Simulation summary

[PBEsol on r2SCAN+rVV10 geometries] a free-standing (001) film of 6 cation layers cut from monoclinic (P21/c) HfO2, 2×1 cell, bare, doped with 1 Y for Hf and 1 interstitial H per 53 Å² cell, dopants in the second cation layer (remark: the same calculation in r2SCAN+rVV10 missed its lab check; includes a move of the H to the surface): energy of segregation from the film centre (negative if exothermic) = -1.012 eV per Y
[PBEsol on rescaled r2SCAN geometries] molybdenum disilicide (MoSi2) [I4/mmm, #139], one H atom captured by the Si monovacancy (remark: not checked against measurements): common logarithm of the vacancy content per matrix atom that puts half of the H in H–vacancy complexes at 100 °C = -21.4, common logarithm of the vacancy content per matrix atom that puts half of the H in H–vacancy complexes at 400 °C = -12.1, common logarithm of the vacancy content per matrix atom that puts half of the H in H–vacancy complexes at 800 °C = -7.9
[rev-vdW-DF2] RhF6 adsorbed on Si-terminated MnP-type RhSi(011) (axes b < a < c) precovered with 12.6 H per nm², 1.58 nm² cell (remark: this method missed its lab check on clean surfaces; it may split as it lands): Ead (negative = bound) = -5.31 eV, change in E_ads with respect to the pristine surface (positive = less strongly bound) = 0.97 eV
[HSE06 hybrid DFT] magnesium oxide (MgO) [Fm-3m, #225], Zr on the Mg site (ZrMg), net spin 1 μB at charge +1 and 2 μB at charge 0 (remark: from an extrapolated curve; such values missed their lab check): energy released on relaxing charge state 0 from the equilibrium geometry of charge state +1 to its own = 1.25 eV, Huang–Rhys factor in charge state 0, starting from the geometry of charge state +1 = 16
[HSE06 hybrid DFT] regular O atom (as a self-trapping site) near the interface of amorphous Al2O3 on amorphous InGaZn4O7, 5.6 Å into the amorphous InGaZn4O7 from interface 1, at a site bonded to 1 In + 2 Zn (remark: one site in one model; shallow levels aren't counted): stable charge state at the VBM of amorphous InGaZn4O7 = 1 e, q at EF = E_CBM of amorphous InGaZn4O7 = 0.00 e
[DD-PBE0 on r2SCAN geometries] an extra Rh atom in amorphous SiO2 of low density, Fermi level at mid-gap (remark: not checked against measurements; the glass is a bond-switching model): charge state with the lowest formation energy = 1 e
[r2SCAN+rVV10] hydroxylated (001) surface of monoclinic HfO2 with 7.6 bridging OH groups per nm², band of the O-H stretch of weakly hydrogen-bonded OH bonded to two Hf (one mode per cell) at the reacting site before the step O-H* + O-MoO2Cl* → (O)2MoO2* + HCl (earlier: MoO2Cl2 binds at O-H and loses Cl as HCl), 1.1 nm² cell (remark: such values missed their lab check in r2SCAN+rVV10; rough for a hydrogen-bonded group): anharmonic frequency (Morse estimate) = 3535 cm-1
[r2SCAN meta-GGA] titanium diboride (TiB2) [P6/mmm, #191], Ta on the Ti site (TaTi), rich limits set by the pure elements or spontaneous vacancies, ignoring other compounds (remark: not checked against measurements; may not be converged with the cell's size): dissolution energy of Ta from bulk Ta (Ti-rich) = 0.82 eV, dissolution energy of Ta from bulk Ta (B-rich) = -2.55 eV
[TASK] Zr replacing Si near the interface of (100)-oriented orthorhombic Hf0.5Zr0.5O2 on amorphous SiO2, 1.5 Å into the amorphous SiO2 from interface 1, at a site bonded to 4 O (remark: one site in one model; the same calculation in HSE06 missed its lab check): ε(0/-1) above the valence band of orthorhombic-phase Hf0.5Zr0.5O2 = 5.05 eV
[r2SCAN meta-GGA] non-crystalline In-Zn oxide of metal composition In:Zn = 5:1, O atom (bonded to 3 In; to 3 In and 1 Zn without the defect; 3.06 Å from the defect) at interstitial H (charge -1; as H on metal; nearest metals In at 1.9 Å, In at 2.0 Å, Zn at 2.7 Å, In at 2.9 Å and In at 3.5 Å) (remark: not checked against measurements; a learned potential made the glass; usually not the lowest form at this charge; includes a lasting rearrangement of the glass; without the cell's charged background, about 0.2 eV higher per unit of positive charge; with the core hole its sign may differ): initial-state contribution to the O 1s binding energy shift from the average over O atoms in the defect-free film = -0.54 eV, initial-state contribution to the O 1s binding energy shift, referenced to the same atom with no defect present = -0.30 eV
[rev-vdW-DF2//r2SCAN+rVV10] bare (001) face of silicon in its (2×1) phase, reaction AlCl3(g) → AlCl2* + Cl* (dissociative adsorption; the two halves go to the two atoms of one dimer) at whichever two nearby dimer atoms give the lowest path (bare Si and bare Si), 2.36 nm² cell (remark: r2SCAN+rVV10 missed its lab check on barriers; the saddle may be that of another motion): transition-state energy above the adsorbed reactants = 0.25 eV, ΔE‡ relative to separated reactants = -1.82 eV, reverse barrier = 0.03 eV
[r2SCAN meta-GGA] amorphous 1:3:2 indium-gallium-zinc oxide, Ga atom (bonded to 4 O at 1.83 to 1.90 Å), defect-free, quenched sample 6 (remark: such values missed their lab check; a learned potential made the glass): ⁷¹Ga quadrupole coupling constant (C_Q) = 12.9 MHz, asymmetry parameter of the nuclear quadrupole interaction = 0.55